{"compound": "Cd4SSeTe2", "space_group": "I-42m", "method": "GW (G₀W₀@r2SCAN)", "theoretical electronic band gap [eV]": 1.60}
{"compound": "F7NaNi2Rb2", "space_group": "I4/mmm", "method": "DFT-HSE06", "theoretical electronic band gap [eV]": 6.29}
{"compound": "As2Mo", "space_group": "C2/m", "method": "DFT-HSE06", "theoretical electronic band gap [eV]": 0.00, "expt.": "band gap 0 eV (a metal, no gap)"}
{"compound": "Au3GaPd4", "space_group": "I4/mmm", "method": "DFT-r2SCAN", "theoretical electronic band gap [eV]": 0.00}
{"compound": "Tl2PbMnBr6", "space_group": "R-3", "method": "DFT-HSE06", "theoretical electronic band gap [eV]": 3.54}
{"compound": "K2TlNpSe4", "space_group": "P2/m", "method": "DFT-HSE06", "theoretical electronic band gap [eV]": 0.00}
{"compound": "RhSbSe3", "space_group": "Pnma", "method": "DFT-HSE06", "theoretical electronic band gap [eV]": 1.01}
{"compound": "B4Ba5F2O12Zn2", "space_group": "C2/c", "method": "DFT-r2SCAN", "theoretical electronic band gap [eV]": 4.33}